{"formula": "InZn₃AgS₅", "sg": "No. 20", "xc": "r2SCAN", "theoretical energy gap [eV]": 1.39}
{"formula": "GaMgAgTe₃", "sg": "No. 122", "xc": "HSE06", "theoretical energy gap [eV]": 1.67}
{"formula": "TlNdTe2", "sg": "R-3m", "xc": "DD-RSH-CAM", "remark": "4f levels left out", "theoretical energy gap [eV]": 0.93}
{"formula": "Zn3Bi4Sb2", "sg": "P-1", "xc": "r2SCAN+rVV10", "theoretical energy gap [eV]": 0.00}